Relaxed structures from a DFT study of these cases:
- O on C's site with added H near the interface of nitrided SiO2 on the polar faces of 4H-SiC
- O on C's site near the interface of nitrided SiO2 on the polar faces of 4H-SiC

They can include metastable forms and reference structures, such as a clean host or a free molecule. Learned potentials proposed many of the starting structures, and made any amorphous part.

A periodic cell (C82H4N13O63Si122, net moment 1 μB), relaxed in r2SCAN:
284
Lattice="11.0972 0 0 -0.4268 11.089 0 -0.4669 -0.38 26.8402" pbc="T T T"
C 7.997 0.713 0.541
C 2.036 2.072 0.715
C 3.296 7.299 0.7
C 0.217 7.964 0.695
C 10.139 2.953 0.796
C 6.351 6.526 0.76
N 5.019 1.391 0.92
C 1.227 5.072 0.862
N 8.389 8.798 0.886
N 5.419 9.577 0.863
N 2.463 10.263 0.941
N 10.555 10.984 0.897
N 7.109 3.622 0.972
N 4.207 4.298 0.972
N 9.265 5.838 1.006
Si 9.74 1.148 1.306
Si 6.694 1.916 1.35
Si 5.04 7.864 1.28
Si 2.007 8.564 1.333
Si 10.058 9.303 1.3
Si 7.117 10.019 1.251
Si 1.589 0.337 1.361
Si 3.771 2.601 1.359
Si 0.774 3.346 1.424
Si 8.79 4.149 1.433
Si 5.856 4.789 1.44
Si 2.957 5.526 1.428
Si 8.063 7.089 1.403
Si 4.153 10.771 1.358
Si -0.144 6.263 1.469
C 1.593 0.392 3.248
C 9.699 1.148 3.21
C 6.727 1.871 3.24
C 5.012 7.783 3.195
C 2.009 8.509 3.228
C 10.141 9.252 3.211
C 7.146 10.041 3.18
C 4.16 10.747 3.244
C 3.729 2.604 3.255
C 0.76 3.348 3.291
C 8.848 4.102 3.3
C 5.873 4.838 3.304
C 2.899 5.573 3.294
C -0.103 6.299 3.318
C 7.998 7.068 3.278
Si 8.854 10.502 3.842
Si 6.297 0.154 3.871
Si 3.305 0.882 3.886
Si 0.315 1.619 3.882
Si 8.424 2.368 3.889
Si 5.443 3.1 3.899
Si 2.469 3.838 3.912
Si 10.564 4.574 3.925
Si 7.574 5.34 3.924
Si 4.6 6.072 3.905
Si 1.609 6.797 3.905
Si 9.708 7.55 3.905
Si 6.718 8.309 3.856
Si 3.731 9.018 3.855
Si 0.739 9.752 3.869
C 8.857 10.498 5.747
C 6.304 0.154 5.77
C 3.312 0.886 5.778
C 0.319 1.623 5.772
C 8.434 2.368 5.782
C 5.452 3.103 5.788
C 2.466 3.841 5.794
C 10.57 4.583 5.805
C 7.578 5.336 5.806
C 4.6 6.07 5.793
C 1.61 6.799 5.793
C 9.712 7.549 5.791
C 6.72 8.294 5.763
C 3.739 9.015 5.757
C 0.75 9.75 5.764
Si 1.601 0.388 6.386
Si 9.711 1.128 6.393
Si 6.732 1.875 6.413
Si 3.747 2.61 6.411
Si 0.755 3.348 6.412
Si 8.856 4.098 6.414
Si 5.873 4.831 6.425
Si 2.894 5.567 6.412
Si -0.103 6.317 6.414
Si 8.003 7.062 6.416
Si 5.019 7.793 6.405
Si 2.037 8.525 6.398
Si 10.138 9.275 6.397
Si 7.153 10.012 6.396
Si 4.172 10.743 6.389
C 1.607 0.387 8.263
C 9.714 1.127 8.276
C 6.738 1.882 8.305
C 3.755 2.612 8.293
C 0.758 3.351 8.294
C 8.858 4.107 8.29
C 5.873 4.826 8.317
C 2.895 5.56 8.292
C -0.1 6.329 8.298
C 8.01 7.057 8.309
C 5.022 7.781 8.294
C 2.048 8.526 8.286
C 10.14 9.283 8.285
C 7.155 10.006 8.289
C 4.181 10.744 8.277
Si -0.093 -0.087 8.923
Si 8.011 0.64 8.929
Si 5.031 1.379 8.925
Si 2.052 2.098 8.898
Si 10.123 2.859 8.887
Si 1.184 5.098 8.914
Si 9.297 5.824 8.942
Si 6.303 6.551 8.938
Si 3.318 7.271 8.928
Si 0.329 8.066 8.914
Si 8.439 8.785 8.933
Si 5.447 9.501 8.923
Si 2.471 10.262 8.894
Si 7.168 3.609 8.954
Si 4.166 4.334 8.959
C 10.114 2.855 10.743
C -0.087 -0.072 10.828
C 8.009 0.637 10.823
C 5.036 1.374 10.819
C 2.058 2.082 10.765
C 1.166 5.105 10.793
C 6.309 6.539 10.831
C 3.31 7.243 10.829
C 0.344 8.1 10.805
C 8.442 8.79 10.831
C 5.439 9.476 10.821
C 2.484 10.262 10.774
C 7.189 3.618 10.862
C 4.161 4.329 10.875
C 9.313 5.833 10.852
Si 0.741 3.335 11.252
Si 2.084 8.544 11.345
Si 9.722 1.159 11.439
Si 6.738 1.886 11.446
Si -0.079 6.375 11.447
Si 8.014 7.06 11.445
Si 7.134 10.003 11.445
Si 4.182 10.734 11.427
Si 1.632 0.37 11.463
Si 3.735 2.585 11.455
Si 8.934 4.097 11.499
Si 5.884 4.823 11.493
Si 2.835 5.522 11.539
Si 5.014 7.731 11.459
Si 10.141 9.321 11.476
C 0.755 3.199 12.986
O 2.289 8.622 12.995
H 0.589 7.766 13.133
C 9.704 1.175 13.323
C 6.717 1.886 13.317
C 0.028 6.853 13.267
C 7.992 7.064 13.316
C 7.074 10.002 13.329
C 4.167 10.676 13.329
C 1.675 0.324 13.398
C 3.752 2.522 13.354
C 5.898 4.823 13.406
C 4.964 7.675 13.373
C 10.022 9.403 13.393
C 8.986 4.085 13.452
C 2.77 5.391 13.504
Si 3.7 8.941 13.799
Si 6.256 0.159 13.939
Si 0.393 1.629 13.94
Si 8.433 2.377 13.945
Si 2.276 3.534 13.931
Si 8.73 10.6 13.947
Si 3.365 0.814 13.979
Si 5.444 3.108 13.993
Si 7.666 5.333 13.952
Si 9.628 7.693 13.966
Si 6.67 8.254 13.96
Si 4.503 5.934 14.081
Si -0.215 4.08 14.29
Si 1.149 5.929 14.373
Si 0.303 10.172 14.385
C 0.874 2.822 15.327
O 3.291 8.709 15.345
H 6.657 8.262 15.442
O 3.618 0.903 15.615
O 8.379 2.192 15.586
O 7.83 5.454 15.581
O 8.467 10.724 15.586
N 6.268 0.411 15.686
O 4.543 5.691 15.73
N 9.461 7.723 15.697
N 5.336 3.092 15.758
N 0.686 9.279 15.835
N 1.476 6.567 15.974
Si 7.88 0.762 16.205
Si 2.036 8.22 16.223
Si 5.016 1.447 16.287
H 0.932 2.679 16.404
Si 8.879 6.297 16.469
Si 4.979 4.483 16.75
O 10.189 5.354 16.836
Si 10.418 8.687 16.759
Si 0.462 6.129 17.31
O 2.567 8.29 17.737
O 7.873 0.871 17.784
O 3.864 3.908 17.828
O 6.072 5.141 17.77
O 8.121 6.812 17.773
O -0.064 7.599 17.803
O 9.748 9.676 17.838
O 4.861 1.495 17.903
Si 6.796 6.349 18.562
Si 3.938 2.559 18.739
O 1.057 5.546 18.709
O 5.852 7.657 18.718
O 0.166 0.676 18.878
O 2.455 1.943 18.91
O 1.927 10.352 19.172
Si 9.946 10.451 19.241
Si 7.558 0.362 19.273
Si 2.392 8.803 19.254
O 5.946 10.34 19.299
Si 1.663 0.692 19.511
Si 5.443 8.848 19.738
O 8.488 10.768 19.784
O 3.848 8.818 19.945
O 7.379 5.843 19.977
O 7.359 1.704 20.144
Si 0.621 6.354 20.084
O 1.389 7.803 20.059
O 4.543 2.76 20.215
O 10.081 6.228 20.168
O -0.429 9.786 20.572
O 8.865 3.877 20.832
Si 8.748 5.508 20.774
O 1.476 0.775 21.133
O 6.118 8.481 21.152
Si 7.859 2.7 21.329
O 1.151 5.654 21.441
Si 5.068 2.607 21.734
Si 0.193 10.652 21.824
O 6.485 3.387 21.871
O 5.398 1.075 22.171
O 7.574 10.415 22.16
O 8.55 6.071 22.264
O 8.59 1.841 22.495
Si 6.566 9.209 22.506
O 10.506 0.096 22.732
O 3.932 3.135 22.741
O 1.212 9.884 22.826
Si 8.944 0.336 22.987
Si 1.266 5.792 23.04
O 5.3 9.819 23.296
O 7.312 8.143 23.417
Si 7.704 6.594 23.512
O 2.339 6.924 23.456
Si 5.255 0.247 23.556
O 1.793 4.383 23.601
O 6.375 5.687 23.679
O -0.125 6.164 23.755
O 3.69 0.221 23.876
Si 3.159 3.666 24.047
Si 2.007 10.352 24.169
O 8.609 0.019 24.557
O 4.583 7.319 24.703
O 6.125 0.889 24.787
O 4.18 4.678 24.787
Si 5.278 5.857 24.841
O 8.607 6.556 24.834
Si 2.986 7.528 24.799
O 2.559 9.06 24.943
O 1.48 0.13 25.135
O 2.649 2.521 25.068
Si 10.099 6.071 25.114
O -0.053 2.175 25.206
O 8.271 2.375 25.345
Si 7.596 0.876 25.508
O 9.969 4.483 25.459
Si 1.417 1.655 25.684
Si 9.733 2.923 25.819
O 2.525 6.703 26.126
O -0.295 7.162 26.127
O 6.124 5.858 26.211
H 0.804 4.701 26.611

A periodic cell (C82H4N13O63Si122, net moment 1 μB), relaxed in r2SCAN:
284
Lattice="11.0972 0 0 -0.4268 11.089 0 -0.4669 -0.38 26.8402" pbc="T T T"
C 7.996 0.707 0.539
C 2.034 2.066 0.715
C 3.296 7.295 0.702
C 0.216 7.959 0.698
C 10.138 2.946 0.795
C 6.351 6.521 0.76
N 5.018 1.385 0.918
C 1.226 5.066 0.86
N 8.389 8.793 0.885
N 5.419 9.572 0.863
N 2.462 10.257 0.941
N 10.555 10.977 0.896
N 7.108 3.616 0.969
N 4.206 4.292 0.97
N 9.264 5.832 1.006
Si 7.117 10.013 1.25
Si 9.739 1.141 1.304
Si 6.694 1.909 1.346
Si 5.04 7.859 1.28
Si 2.006 8.559 1.335
Si 10.058 9.297 1.3
Si 1.588 0.331 1.359
Si 3.77 2.595 1.356
Si 0.773 3.34 1.422
Si 8.789 4.143 1.43
Si 5.855 4.783 1.437
Si 2.956 5.521 1.425
Si 8.062 7.083 1.403
Si 4.153 10.765 1.357
Si -0.145 6.258 1.469
C 1.592 0.384 3.247
C 9.697 1.139 3.208
C 6.726 1.863 3.237
C 5.01 7.778 3.195
C 2.008 8.504 3.229
C 10.14 9.246 3.211
C 7.147 10.034 3.179
C 4.159 10.739 3.243
C 3.728 2.597 3.252
C 0.759 3.342 3.287
C 8.847 4.095 3.297
C 5.872 4.833 3.301
C 2.897 5.568 3.291
C -0.104 6.293 3.318
C 7.997 7.063 3.277
Si 8.855 10.493 3.844
Si 6.296 0.146 3.869
Si 3.304 0.876 3.883
Si 0.314 1.613 3.877
Si 8.424 2.359 3.885
Si 5.442 3.094 3.893
Si 2.469 3.833 3.906
Si 10.563 4.568 3.922
Si 7.573 5.334 3.92
Si 4.599 6.067 3.9
Si 1.607 6.792 3.904
Si 9.707 7.545 3.905
Si 6.718 8.303 3.854
Si 3.728 9.012 3.857
Si 0.737 9.745 3.871
C 6.303 0.143 5.768
C 3.31 0.879 5.775
C 0.316 1.616 5.767
C 8.434 2.357 5.779
C 5.452 3.097 5.782
C 2.465 3.836 5.788
C 10.568 4.577 5.801
C 7.577 5.33 5.801
C 4.599 6.067 5.786
C 1.608 6.795 5.793
C 9.711 7.542 5.792
C 6.719 8.287 5.762
C 3.734 9.009 5.762
C 0.747 9.742 5.767
C 8.859 10.484 5.752
Si 1.597 0.381 6.38
Si 9.711 1.115 6.389
Si 6.729 1.865 6.406
Si 3.747 2.605 6.402
Si 0.755 3.341 6.402
Si 8.854 4.09 6.404
Si 5.871 4.827 6.414
Si 2.894 5.563 6.403
Si -0.105 6.311 6.411
Si 8.002 7.055 6.415
Si 5.02 7.788 6.402
Si 2.029 8.518 6.408
Si 10.141 9.262 6.41
Si 7.153 10.002 6.398
Si 4.17 10.737 6.389
C 1.6 0.38 8.253
C 9.714 1.107 8.271
C 6.733 1.868 8.296
C 3.754 2.61 8.282
C 0.756 3.344 8.285
C 8.851 4.096 8.278
C 5.869 4.825 8.303
C 2.897 5.56 8.279
C -0.105 6.317 8.294
C 8.011 7.05 8.309
C 5.026 7.781 8.29
C 2.037 8.52 8.306
C 10.149 9.261 8.311
C 7.157 9.996 8.294
C 4.177 10.739 8.277
Si -0.09 -0.103 8.935
Si 8.009 0.632 8.928
Si 5.024 1.376 8.922
Si 2.054 2.086 8.88
Si 10.115 2.841 8.864
Si 7.154 3.598 8.929
Si 4.163 4.333 8.943
Si 1.187 5.098 8.893
Si 9.296 5.811 8.937
Si 6.303 6.548 8.933
Si 3.325 7.272 8.919
Si 8.442 8.775 8.946
Si 5.447 9.5 8.928
Si 2.464 10.268 8.893
Si 0.327 8.028 8.958
C 2.062 2.071 10.743
C 10.103 2.834 10.713
C -0.082 -0.1 10.848
C 8.007 0.633 10.824
C 5.021 1.382 10.817
C 7.157 3.603 10.823
C 1.185 5.101 10.759
C 9.308 5.806 10.843
C 6.313 6.542 10.827
C 3.327 7.258 10.81
C 8.454 8.779 10.845
C 5.442 9.488 10.83
C 2.47 10.283 10.765
C 4.158 4.338 10.858
C 0.351 8.027 10.902
Si 0.747 3.326 11.158
Si 2.099 8.556 11.33
Si 9.724 1.141 11.438
Si 6.723 1.878 11.436
Si 8.882 4.063 11.436
Si 8.023 7.046 11.447
Si 4.172 10.746 11.433
Si 1.623 0.385 11.489
Si 3.721 2.603 11.454
Si 5.88 4.824 11.473
Si 2.852 5.553 11.498
Si -0.082 6.269 11.52
Si 5.026 7.745 11.462
Si 10.164 9.278 11.513
Si 7.147 9.999 11.456
C 0.731 3.299 12.882
O 2.403 8.769 12.916
C 9.721 1.158 13.33
C 6.691 1.886 13.307
C 8.015 7.044 13.316
C 7.114 10.007 13.342
C 4.178 10.738 13.34
C 3.7 2.6 13.364
C 8.883 4.023 13.354
C 5.899 4.83 13.387
C 5 7.711 13.381
C 10.113 9.278 13.421
C 1.629 0.426 13.481
C 2.816 5.494 13.458
C -0.166 6.169 13.472
Si 3.751 9.002 13.818
Si 6.273 0.171 13.944
Si 0.353 1.807 13.926
Si 8.402 2.34 13.925
Si 2.215 3.696 13.887
Si -0.41 4.322 13.892
Si 7.652 5.315 13.926
Si 3.356 0.878 14
Si 5.425 3.127 13.988
Si 9.693 7.544 13.998
Si 6.716 8.257 13.966
Si 8.8 10.546 13.98
Si 4.553 5.968 14.06
Si 1.455 6.449 14.329
H 1.505 7.881 14.264
Si 0.305 10.176 14.452
C 0.73 3.275 15.204
H 6.705 8.251 15.448
O 3.325 8.774 15.367
O 3.628 0.955 15.631
O 8.386 2.175 15.567
O 7.899 5.402 15.55
O 8.482 10.701 15.609
N 6.281 0.416 15.691
O 4.568 5.698 15.705
N 9.511 7.678 15.718
N 5.358 3.108 15.751
N 0.701 9.316 15.932
N 1.58 6.503 16.072
Si 7.897 0.752 16.209
Si 2.065 8.223 16.238
Si 5.041 1.467 16.293
H 0.718 3.249 16.293
Si 8.93 6.24 16.472
Si 4.984 4.493 16.74
O 10.245 5.317 16.832
Si 10.441 8.65 16.805
Si 0.513 6.08 17.341
O 7.893 0.878 17.787
O 3.865 3.914 17.812
O 6.074 5.147 17.762
O 8.157 6.754 17.765
O -0.025 7.553 17.828
O 2.617 8.312 17.751
O 4.894 1.519 17.91
O 9.709 9.595 17.889
Si 6.82 6.34 18.557
Si 3.947 2.572 18.735
O 5.905 7.669 18.7
O 0.209 0.616 18.832
O 1.069 5.502 18.758
O 2.475 1.931 18.901
O 1.985 10.344 19.229
Si 9.958 10.428 19.248
Si 7.582 0.379 19.281
Si 2.437 8.791 19.273
O 5.983 10.342 19.311
Si 1.687 0.676 19.505
Si 5.487 8.843 19.738
O 8.951 -0.267 19.806
O 7.387 5.834 19.977
O 3.895 8.791 19.964
O 7.362 1.724 20.144
Si 0.635 6.35 20.103
O 1.426 7.789 20.07
O 4.543 2.79 20.214
O 10.091 6.24 20.188
O -0.418 9.774 20.584
Si 8.756 5.519 20.785
O 8.875 3.889 20.859
O 1.459 0.791 21.122
O 6.173 8.464 21.145
Si 7.862 2.71 21.339
O 1.153 5.648 21.463
Si 5.066 2.623 21.732
Si 0.199 10.659 21.823
O 6.486 3.396 21.88
O 5.393 1.087 22.16
O 7.586 10.413 22.167
O 8.544 6.101 22.267
O 8.588 1.841 22.502
Si 6.577 9.207 22.505
O 10.515 0.102 22.736
O 3.929 3.146 22.742
O 1.225 9.895 22.821
Si 8.953 0.338 22.99
Si 1.265 5.794 23.056
O 5.29 9.821 23.258
O 7.3 8.153 23.448
Si 5.257 0.248 23.539
Si 7.699 6.605 23.521
O 2.338 6.928 23.465
O 1.79 4.387 23.628
O 6.373 5.692 23.68
O -0.129 6.167 23.763
O 3.696 0.228 23.877
Si 3.16 3.668 24.055
Si 2.015 10.357 24.167
O 8.623 0.018 24.562
O 4.584 7.32 24.713
O 6.134 0.876 24.773
O 4.183 4.677 24.797
Si 5.279 5.857 24.844
O 8.602 6.553 24.844
Si 2.988 7.534 24.804
O 2.568 9.067 24.944
O 1.483 0.129 25.135
O 2.654 2.517 25.072
Si 10.094 6.068 25.119
O -0.053 2.174 25.205
O 8.268 2.372 25.346
Si 7.6 0.87 25.504
O 9.966 4.479 25.461
Si 1.418 1.653 25.683
Si 9.732 2.919 25.818
O 2.52 6.708 26.129
O -0.298 7.158 26.131
O 6.128 5.856 26.212
H 0.802 4.697 26.609

A periodic cell (C82H4N13O63Si122, charge +2, net moment 1 μB), relaxed in r2SCAN:
284
Lattice="11.0972 0 0 -0.4268 11.089 0 -0.4669 -0.38 26.8402" pbc="T T T"
C 7.984 0.707 0.54
C 2.026 2.066 0.711
C 3.285 7.293 0.7
C 0.207 7.958 0.697
C 10.129 2.944 0.792
C 6.345 6.518 0.756
N 5.005 1.383 0.919
C 1.216 5.065 0.862
N 8.377 8.792 0.885
N 5.406 9.572 0.862
N 2.45 10.255 0.942
N 10.543 10.976 0.895
N 7.096 3.613 0.97
N 4.194 4.29 0.972
N 9.254 5.831 1.01
Si 7.104 10.014 1.238
Si 1.577 0.331 1.346
Si 9.728 1.141 1.293
Si 6.682 1.907 1.337
Si 3.757 2.594 1.347
Si 5.03 7.857 1.265
Si 1.994 8.557 1.328
Si 10.046 9.296 1.288
Si 4.14 10.763 1.346
Si 0.764 3.337 1.413
Si 8.779 4.14 1.418
Si 5.843 4.781 1.427
Si 2.946 5.52 1.419
Si 8.052 7.083 1.394
Si -0.155 6.256 1.461
C 1.579 0.383 3.243
C 9.684 1.138 3.205
C 6.711 1.862 3.236
C 4.997 7.777 3.19
C 1.995 8.502 3.231
C 10.126 9.245 3.209
C 7.13 10.033 3.177
C 4.145 10.738 3.242
C 3.715 2.596 3.253
C 0.747 3.339 3.288
C 8.834 4.092 3.294
C 5.858 4.83 3.299
C 2.884 5.567 3.293
C -0.117 6.291 3.318
C 7.983 7.062 3.277
Si 6.7 8.303 3.841
Si 3.716 9.011 3.843
Si 8.838 10.493 3.827
Si 6.28 0.145 3.859
Si 3.289 0.874 3.873
Si 0.3 1.608 3.864
Si 8.408 2.355 3.87
Si 5.428 3.092 3.885
Si 2.456 3.831 3.897
Si 10.549 4.565 3.908
Si 7.558 5.332 3.905
Si 4.588 6.067 3.888
Si 1.594 6.79 3.893
Si 9.693 7.543 3.89
Si 0.724 9.745 3.856
C 8.838 10.485 5.744
C 6.283 0.142 5.769
C 3.294 0.878 5.778
C 0.301 1.609 5.764
C 8.415 2.351 5.772
C 5.435 3.095 5.784
C 2.451 3.837 5.792
C 10.552 4.572 5.801
C 7.56 5.326 5.795
C 4.587 6.067 5.786
C 1.592 6.794 5.798
C 9.692 7.54 5.791
C 6.696 8.287 5.761
C 3.72 9.009 5.761
C 0.731 9.742 5.764
Si 1.584 0.379 6.371
Si 9.692 1.113 6.372
Si 6.711 1.862 6.396
Si 3.732 2.603 6.395
Si 0.739 3.331 6.379
Si 8.833 4.08 6.378
Si 5.855 4.823 6.404
Si 2.887 5.565 6.388
Si -0.124 6.307 6.385
Si 7.975 7.054 6.386
Si 4.998 7.787 6.396
Si 2.019 8.522 6.383
Si 10.118 9.267 6.377
Si 7.132 10.003 6.383
Si 4.151 10.736 6.382
C 1.587 0.375 8.263
C 9.694 1.107 8.265
C 6.714 1.864 8.298
C 3.737 2.608 8.289
C 0.738 3.328 8.273
C 8.828 4.079 8.263
C 5.853 4.821 8.307
C 2.893 5.567 8.284
C -0.125 6.312 8.315
C 7.975 7.051 8.291
C 4.994 7.779 8.307
C 2.026 8.527 8.299
C 10.118 9.272 8.287
C 7.134 9.995 8.29
C 4.156 10.736 8.288
Si 1.199 5.058 8.829
Si -0.112 -0.096 8.914
Si 7.99 0.629 8.918
Si 5.007 1.373 8.919
Si 2.04 2.082 8.877
Si 10.097 2.835 8.854
Si 7.133 3.588 8.926
Si 4.154 4.327 8.943
Si 9.226 5.792 8.864
Si 6.272 6.544 8.929
Si 3.293 7.283 8.934
Si 0.313 8.074 8.868
Si 8.412 8.774 8.918
Si 5.428 9.5 8.923
Si 2.449 10.266 8.901
C 10.09 2.828 10.715
C 1.194 5.075 10.719
C -0.102 -0.106 10.834
C 7.993 0.626 10.825
C 5.003 1.374 10.824
C 2.042 2.076 10.753
C 7.149 3.597 10.831
C 9.25 5.792 10.798
C 6.284 6.539 10.834
C 0.315 8.061 10.838
C 8.423 8.77 10.825
C 5.423 9.482 10.832
C 2.447 10.268 10.81
C 4.143 4.337 10.869
Si -0.117 6.295 10.938
C 3.27 7.281 10.887
Si 0.72 3.316 11.177
Si 9.709 1.129 11.431
Si 6.709 1.869 11.438
Si 7.99 7.051 11.441
Si 2.026 8.57 11.373
Si 7.126 9.995 11.447
Si 4.166 10.739 11.437
Si 1.594 0.399 11.48
Si 3.711 2.596 11.462
Si 8.876 4.042 11.45
Si 5.872 4.815 11.483
Si 2.844 5.538 11.525
Si 5.003 7.748 11.469
Si 10.107 9.282 11.468
H 0.097 6.074 12.753
C 0.72 3.323 12.91
O 2.061 8.858 13.137
C 9.732 1.134 13.331
C 6.687 1.862 13.309
C 8.01 7.03 13.309
C 7.122 9.981 13.339
C 4.157 10.697 13.341
C 3.7 2.568 13.371
C 8.9 4.016 13.374
C 5.911 4.812 13.396
C 4.939 7.696 13.38
C 10.152 9.252 13.382
C 1.606 0.388 13.493
C 2.831 5.417 13.47
C -0.136 6.155 13.839
Si 0.357 1.788 13.904
Si 8.401 2.321 13.932
Si 2.219 3.651 13.914
Si 7.663 5.301 13.95
Si 3.726 8.992 13.88
Si 6.275 0.147 13.957
Si 3.353 0.863 14.017
Si 5.43 3.106 14.006
Si -0.402 4.264 14.04
Si 9.662 7.555 14.048
Si 6.692 8.243 13.97
Si 8.812 10.525 13.958
Si 4.562 5.927 14.069
Si 0.708 9.757 14.07
Si 1.609 6.444 14.432
C 0.735 3.174 15.245
H 6.668 8.225 15.448
O 3.387 8.811 15.436
O 3.651 0.931 15.634
O 8.399 2.161 15.567
O 7.944 5.437 15.56
O 8.559 10.712 15.584
N 6.306 0.39 15.695
O 4.581 5.678 15.704
N 9.452 7.769 15.736
N 0.771 9.239 15.734
N 5.375 3.09 15.759
N 1.72 6.56 16.146
Si 7.929 0.73 16.216
Si 5.062 1.45 16.316
H 0.736 3.094 16.331
Si 2.14 8.271 16.334
Si 8.941 6.302 16.503
Si -0.606 8.726 16.727
Si 5.014 4.485 16.759
O 10.3 5.409 16.793
Si 0.558 6.149 17.363
O 6.115 5.159 17.745
O 7.91 0.851 17.786
O 3.898 3.917 17.824
O 8.169 6.783 17.799
O 0.036 7.647 17.76
O 2.636 8.473 17.825
O 9.896 9.752 17.801
O 4.896 1.511 17.922
Si 6.826 6.349 18.587
O 5.887 7.662 18.721
Si 3.985 2.587 18.773
O 1.083 5.571 18.774
O 0.228 0.724 18.916
O 2.502 1.994 18.977
Si 10.021 10.482 19.247
Si 7.607 0.35 19.294
O 5.981 10.342 19.317
O 2.01 10.429 19.34
Si 2.444 8.873 19.378
Si 1.7 0.763 19.609
O 8.535 10.718 19.748
Si 5.497 8.845 19.771
O 7.399 5.824 19.99
O 3.909 8.809 20.04
Si 0.639 6.389 20.142
O 1.412 7.837 20.091
O 7.447 1.702 20.153
O 4.627 2.815 20.222
O 10.097 6.271 20.185
O -0.372 9.819 20.581
Si 8.775 5.524 20.8
O 8.917 3.896 20.857
O 1.453 0.854 21.217
O 6.217 8.462 21.154
Si 7.923 2.705 21.351
O 1.167 5.668 21.475
Si 5.119 2.63 21.753
O 6.548 3.383 21.898
Si 0.218 10.67 21.861
O 5.419 1.084 22.159
O 7.593 10.439 22.158
O 8.563 6.105 22.277
O 8.659 1.846 22.513
Si 6.605 9.219 22.514
O 10.526 0.05 22.787
O 3.973 3.153 22.751
O 1.256 9.88 22.822
Si 8.97 0.333 23.01
Si 1.286 5.796 23.073
O 5.308 9.819 23.26
Si 5.267 0.245 23.537
Si 7.712 6.618 23.526
O 2.357 6.933 23.474
O 7.341 8.174 23.456
O 1.815 4.384 23.617
O 6.375 5.717 23.673
O -0.113 6.162 23.773
O 3.706 0.229 23.87
Si 3.183 3.667 24.056
Si 2.033 10.354 24.173
O 8.614 0.01 24.574
O 6.127 0.881 24.779
O 4.195 4.681 24.808
Si 5.289 5.862 24.847
O 4.595 7.327 24.752
Si 2.998 7.538 24.816
O 8.606 6.548 24.853
O 2.583 9.072 24.965
O 1.494 0.128 25.134
O 2.663 2.519 25.074
Si 10.099 6.064 25.119
O -0.052 2.171 25.202
O 8.264 2.373 25.346
Si 7.591 0.873 25.503
O 9.969 4.478 25.47
Si 1.422 1.655 25.671
Si 9.73 2.916 25.808
O 2.506 6.705 26.131
O -0.298 7.155 26.137
O 6.144 5.844 26.215
H 0.792 4.694 26.611
